Calculated properties

When tetragonal YLuO₂H₂ (P4̄m2, tetragonal) (in the LaYO₂H₂ lattice) is calculated with GGA-PBEsol, the computed direct gap Eg,dir is 3.623 eV.
We ran r²SCAN on orthorhombic SrLaAgSe₃ (Cmcm, orthorhombic) and found that its computed direct gap Eg,dir is 2.194 eV.
We ran M06 on trigonal Ga₄P₃As (P3m1, trigonal) and found that its computed direct gap Eg,dir is 2.329 eV.
We ran HISS on trigonal TlGa₄AlP₆ (P3m1, trigonal) and found that its computed direct gap Eg,dir is 2.004 eV, its hole eff. mass (directional harmonic avg.) is 0.313 m0, its modulus of rigidity (Hill average) is 55.19 GPa, its polycrystalline Young's modulus (Hill) is 137.5 GPa, its second-order elastic constant C11 is 171.2 GPa and its second-order elastic constant C12 is 52.13 GPa.
We ran HSE on tetragonal CaGa₂SiN₄ (I4̄2m, tetragonal) (pressure: 12 GPa) and found that its computed direct gap Eg,dir is 3.647 eV.
When rhombohedral Pb₃HgSTe₃ (R3m, rhombohedral) is calculated with HSE, the computed direct gap Eg,dir is 1.044 eV.
We ran r²SCAN on rhombohedral CsAsS₂ (R3̄m, rhombohedral) and found that its computed direct gap Eg,dir is 1.768 eV.
We ran HSEsol on cubic ruthenium ditelluride (Pa3̄, cubic) (pressure: 3 GPa) and found that its computed direct gap Eg,dir is 0.948 eV.